First-principles data

| formula | system | functional | remark | result |
|---|---|---|---|---|
| layer of atomically adsorbed iodine on the (131) face of C54 TiSi₂ terminated by Si and Ti (indexed with a < b < c) | periodic surface cell of 1.11 square nanometres | r2SCAN+rVV10//rev-vdW-DF2 | not checked against measurements | adsorbate formation energy averaged over the layer, 0.9 nm⁻², with the chemical potential set by I2(g) -2.20 eV; adsorbate formation energy averaged over the layer, 1.8 nm⁻², with the chemical potential set by I2(g) -2.18 eV; adsorbate formation energy averaged over the layer, 2.7 nm⁻², with the chemical potential set by I2(g) -2.17 eV; adsorbate formation energy averaged over the layer, 3.6 nm⁻², with the chemical potential set by I2(g) -2.11 eV; adsorbate formation energy averaged over the layer, 4.5 nm⁻², with the chemical potential set by I2(g) -2.08 eV; adsorbate formation energy averaged over the layer, 5.4 nm⁻², with the chemical potential set by I2(g) -2.06 eV |
| bare Mo(110) | ordered monolayer of the sulfonic acid C8H18O3S (R-SO3H → RSO3* + ½ H2, R = octyl), 4.77 molecules per nm², 1 per cell | rev-vdW-DF2 | this kind of calculation missed its lab check | SAM thickness (uncoated surface's top atom to molecules' top atom, H atoms excluded) 11.5 Å |